Computed values

crystal & symmetry & case & functional & remark & result \\
\hline
bare C54-TiSi2(001) & - & reaction MoO2Cl2 → MoOCl2* + O* at a full inhibitor layer of 3-hexyne (bound by hexyne → C6H9* + H*; 2.6 per nm²), 1.57 nm² cell & rev-vdW-DF2//r2SCAN+rVV10 & not checked against measurements; from a constrained structure, not a true saddle; its electronic state is in doubt; the slab has a lower form & ΔE‡ relative to the separated reactants -1.85 eV; activation barrier from the adsorbed state 0.95 eV; E$_{TS}$(inhibited) − E$_{TS}$(uninhibited), each at its best site 3.04 eV \\
reaction HfCl$_{2}$(NH$_{2}$)(g) → HfCl(NH$_{2}$)(g) + Cl(g) & - & - & B2GP-PLYP-D3(BJ)//ωB97X-D3(BJ) & not checked against measurements; the spin-orbit correction may lower a closed shell slightly too much & 0 K bond dissociation energy 5.22 eV \\
one Cl atom replacing one O atom in a-InGaZnO$_{4}$ at a reduced density of 5.53 g/cm³ & - & host O site (original neighbors: Ga 1.86 Å, Zn 1.96 Å, In 2.11 Å), Fermi level: CBM, references: 1/2 Cl$_{2}$, 1/2 O$_{2}$ & HSE06 & a learned potential made the glass; not checked against measurements; one site in one model & formation energy at charge +1 1.30 eV; formation energy at charge -1 1.79 eV \\
*BH$_{2}$N(C(CH$_{3}$)(NCH(CH$_{3}$)$_{2}$))(CH(CH$_{3}$)$_{2}$) → *BHN(C(CH$_{3}$)(NCH(CH$_{3}$)$_{2}$))(CH(CH$_{3}$)$_{2}$) + *H step on cobalt (0001) & - & - & optB88-vdW//rev-vdW-DF2 & not checked against measurements & ΔE$_{rxn}$ (species adsorbed separately) -0.03 eV \\
hydroxylated wurtzite ZnO(0001) (5.6 bridging OH/nm²) & - & surface Zn atom (bonded to 3 O, and to Br of the adsorbate; 1.4 Å below the adsorbate-free surface's top heavy atom; one of 2 alike) beside reacted HBr (split into Br (on Zn) and H (on O)), surface coverage 0.92 nm⁻² & PBEsol ΔSCF on r2SCAN+rVV10 geometries & its lab check passed, but had no case like this; the slab has an unscreened polarization field; the slab's own field lowers the top's lines by roughly 0.2 eV against the substrate's; its calibration, in a metal, may not carry over; other products may be lower & BE(Zn 2p3/2) relative to E$_{vac}$ of the surface prior to adsorption (single-line experimental calibration) 1024.52 eV \\
beta-Si$_{3}$N$_{4}$ & - & Au$_\text{Si}$ defect, charge -2, spin 1/2, about C1 symmetry, nucleus: Si with 4 N at 1.66 to 1.75 Å, 3.17 Å from the atom with the most spin & r2SCAN on HSE06 geometries & - & ∫(ρ↑ − ρ↓) dV over the atom's Voronoi cell 0.003 electrons \\
α-quartz SiO$_{2}$ & P3$_{2}$21, trigonal & Pt$_\text{Si}$ defect, charge +1, spin 1/2, about C2 symmetry, nucleus: Pt with 4 O at 1.83 to 1.89 Å, part of the defect and with the most spin & HSE06 & transition-metal guests' couplings missed their lab check; the ground state is unsure; the orbital term is left out, and may be large & axial component (A$_{∥}$ − A$_{iso}$)/2 of the ¹⁹⁵Pt hyperfine tensor -56.3 MHz \\
adsorbed CN on Si/Ti-terminated Ti$_{5}$Si$_{3}$(0001) & - & - & rev-vdW-DF2 & this method missed its lab check; the program warned about an electronic state & formation energy referenced to gas-phase CH$_{4}$, NH$_{3}$ and H$_{2}$ 0.24 eV \\
gas-phase EI fragmentation TeBr$_{2}$ + e⁻ → [TeBr]⁺ + Br + 2e⁻ & - & - & r2SCAN-D4//ωB97X-D3(BJ) & not checked against measurements & thermodynamic threshold (T = 0 K) 10.69 eV \\
H at the Ir/TaN coincidence phase boundary, (111) plane of Ir against the Ta-terminated (0001) plane of WC-type TaN & - & energetically preferred site, 1.02 nm² of interface per solute atom, 16:13 surface cells matched at 13.9°, mismatch strain of 2.7% and 2.7% taken up by TaN & r2SCAN & an idealized interface, with no sites tried inside the TaN & shortest H-Ta distance from the solute 1.89 Å; shortest H-N distance from the solute 2.44 Å; Bader partial charge of the H impurity atom -0.56 e; site volume of the H solute from Voronoi tessellation 10.1 Å^3 \\
gas-phase dissociative ionization e⁻ + ScMe2(OH) → ScMe2 + OH⁺ + 2 e⁻ & - & - & CCSD(T)//ωB97X-D3(BJ) & not checked against measurements & thermodynamic threshold (T = 0 K) 18.66 eV \\
clean CoSi$_{2}$(111) with the surface stacking sequence Si/Co/Si & - & O atom (in CO; bonded to C) of reacted Co(CO)3(NO) (split into C2CoNO3 (on Co and Si) and CO (on Co)), surface coverage 0.91 nm⁻² & r2SCAN ΔSCF on r2SCAN+rVV10 geometries & not checked against measurements; other products may be lower & O 1s binding energy shift relative to O bonded to C in gas-phase Co(CO)$_{3}$(NO) (work function of the adsorbate-free surface added) -2.83 eV; initial-state contribution to the O 1s core-level shift relative to O bonded to C in gas-phase Co(CO)$_{3}$(NO), with the work function of the adsorbate-free surface added -0.07 eV; O 1s final-state shift (screening part only) vs. C-bonded O in Co(CO)$_{3}$(NO)(g), after adding the adsorbate-free surface work function -2.76 eV \\